Simulation summary

| formula | case | functional | remark | initial-state contribution to the Ga 1s binding energy shift from the average over Ga atoms in the defect-free film [eV] | defect-induced initial-state shift in the Ga 1s binding energy of the same atom [eV] |
|---|---|---|---|---|---|
| a-InGaZnO4 model prepared by cooling at 3 K/ps | Ga atom (bonded to 4 O; 3.55 Å from the defect) (the higher in shift of 2 such) at interstitial H (charge +1; as a hydroxyl; nearest metals Zn at 2.4 Å, In at 2.7 Å, Zn at 2.9 Å, Ga at 3.0 Å and Zn at 3.0 Å) | r2SCAN meta-GGA | not checked against measurements; a learned potential made the glass; includes a lasting rearrangement of the glass; without the cell's charged background, about 0.2 eV higher per unit of positive charge; with the core hole its sign may differ | -0.08 | -0.05 |
| a-Ga2O3 | Ga atom (with a share of the trapped electrons; neighbours O at 1.85, 1.93 and 1.99 Å; nearest metal Ga at 2.47 Å; 1.46 Å from the defect) at an O vacancy holding one H (charge -1; as H on metal; the missing O was bonded to 4 Ga; nearest metals Ga at 1.2 Å, Ga at 1.5 Å, Ga at 3.2 Å, Ga at 3.4 Å and Ga at 3.4 Å) | r2SCAN meta-GGA | not checked against measurements; a learned potential made the glass; metals trap two of the electrons, and in HSE06 such forms are almost never as stable as charge +1; without the cell's charged background, about 0.2 eV higher per unit of positive charge; with the core hole its sign may differ | 0.29 | 0.56 |
| amorphous oxide of In and Ga in the atomic ratio 3:1 | Ga atom (neighbours O at 1.86, 1.89 and 1.89 Å; H at 1.53 Å; nearest metal In at 3.00 Å; 1.53 Å from the defect) at an O vacancy holding two H (charge 0; as two H on metals; the missing O was bonded to 1 In and 2 Ga; nearest metals Ga at 1.8 Å, In at 2.2 Å, Ga at 2.5 Å, Ga at 2.9 Å and Ga at 3.5 Å) | r2SCAN meta-GGA | not checked against measurements; a learned potential made the glass; with the core hole its sign may differ | -0.62 | -0.59 |
| amorphous oxide of In and Ga in the atomic ratio 1:1 | Ga atom (bonded to 4 O; to 5 O without the defect; 2.25 Å from the defect) at an O vacancy (charge 0; the missing O was bonded to 2 In and 1 Ga; nearest metals In at 1.6 Å, In at 1.8 Å, Ga at 2.2 Å, Ga at 3.6 Å and Ga at 3.7 Å) | r2SCAN meta-GGA | not checked against measurements; a learned potential made the glass; with the core hole its sign may differ | 0.41 | 0.58 |
| amorphous In-Ga-Zn oxide (In:Ga:Zn = 1:1:4) | Ga atom (bonded to 4 O; 2.50 Å from the defect) at interstitial H (charge -1; as a hydroxyl; nearest metals Ga at 2.5 Å, Zn at 2.6 Å, Zn at 2.6 Å, In at 2.6 Å and Zn at 2.7 Å) | r2SCAN meta-GGA | not checked against measurements; a learned potential made the glass; it may ionize in a larger cell; metals trap two of the electrons, and in HSE06 such forms are almost never as stable as charge +1; without the cell's charged background, about 0.2 eV higher per unit of positive charge; with the core hole its sign may differ | 0.09 | 0.01 |
| amorphous oxide of In and Ga in the atomic ratio 1:5 | Ga atom (bonded to 4 O and 1 H; to 5 O without the defect; 2.09 Å from the defect) at an O vacancy holding one H (charge +1; as H on metal; the missing O was bonded to 3 Ga; nearest metals Ga at 1.8 Å, Ga at 2.2 Å, Ga at 2.3 Å, Ga at 2.8 Å and Ga at 3.4 Å) | r2SCAN meta-GGA | not checked against measurements; a learned potential made the glass; without the cell's charged background, about 0.2 eV higher per unit of positive charge; with the core hole its sign may differ | 0.57 | 0.63 |
| a-InGaZnO (In:Ga:Zn = 1:3:2) | Ga atom (bonded to 5 O; 3.72 Å from the defect) at interstitial H (charge -1; as a hydroxyl; nearest metals Ga at 2.4 Å, Zn at 2.5 Å, In at 3.1 Å, Ga at 3.4 Å and Zn at 3.7 Å) | r2SCAN meta-GGA | not checked against measurements; a learned potential made the glass; it may ionize in a larger cell; metals trap two of the electrons, and in HSE06 such forms are almost never as stable as charge +1; without the cell's charged background, about 0.2 eV higher per unit of positive charge; with the core hole its sign may differ | -0.07 | -0.01 |
| a-InGaZnO (In:Ga:Zn = 2:2:1) | Ga atom (bonded to 5 O; to 4 O without the defect; 2.38 Å from the defect) at interstitial H (charge -1; as a hydroxyl; nearest metals Ga at 2.4 Å, In at 2.6 Å, In at 2.7 Å, In at 3.2 Å and In at 3.2 Å) | r2SCAN meta-GGA | not checked against measurements; a learned potential made the glass; metals trap two of the electrons, and in HSE06 such forms are almost never as stable as charge +1; includes a lasting rearrangement of the glass; without the cell's charged background, about 0.2 eV higher per unit of positive charge; with the core hole its sign may differ | -0.03 | -0.15 |
| amorphous oxide of Ga and Zn in the atomic ratio 1:2 | Ga atom (bonded to 4 O; 3.53 Å from the defect) at an O vacancy holding one H (charge +1; as H on metal; the missing O was bonded to 2 Ga and 1 Zn; nearest metals Ga at 1.7 Å, Zn at 2.9 Å, Ga at 3.0 Å, Zn at 3.4 Å and Zn at 3.4 Å) | r2SCAN meta-GGA | not checked against measurements; a learned potential made the glass; without the cell's charged background, about 0.2 eV higher per unit of positive charge; with the core hole its sign may differ | -0.01 | -0.27 |
| a-InGaZnO (In:Ga:Zn = 2:1:1) | Ga atom (bonded to 5 O; to 4 O without the defect; 2.39 Å from the defect) at interstitial H (charge -1; as a hydroxyl; nearest metals Ga at 2.4 Å, Zn at 2.6 Å, Ga at 2.6 Å, Ga at 2.6 Å and In at 2.9 Å) | r2SCAN meta-GGA | not checked against measurements; a learned potential made the glass; the structure isn't a minimum in HSE06; metals trap two of the electrons, and in HSE06 such forms are almost never as stable as charge +1; includes a lasting rearrangement of the glass; without the cell's charged background, about 0.2 eV higher per unit of positive charge; with the core hole its sign may differ | 0.43 | 0.41 |
| a-InGaZnO (In:Ga:Zn = 1:2:1) | Ga atom (bonded to 4 O; 3.95 Å from the defect) at an O vacancy holding one H (charge -1; as H on metal; the missing O was bonded to 3 Ga; nearest metals In at 1.6 Å, Zn at 1.7 Å, In at 2.6 Å, Ga at 2.7 Å and Zn at 3.9 Å) | r2SCAN meta-GGA | not checked against measurements; a learned potential made the glass; metals trap two of the electrons, and in HSE06 such forms are almost never as stable as charge +1; without the cell's charged background, about 0.2 eV higher per unit of positive charge; with the core hole its sign may differ | 0.28 | 0.03 |
| amorphous oxide of Ga and Zn in the atomic ratio 5:1 | Ga atom (bonded to 4 O; 3.55 Å from the defect) at an O vacancy holding one H (charge +1; as H on metal; the missing O was bonded to 3 Ga; nearest metals Ga at 2.0 Å, Ga at 2.4 Å, Ga at 2.5 Å, Ga at 3.1 Å and Zn at 3.5 Å) | r2SCAN meta-GGA | not checked against measurements; a learned potential made the glass; without the cell's charged background, about 0.2 eV higher per unit of positive charge; with the core hole its sign may differ | 0.04 | -0.10 |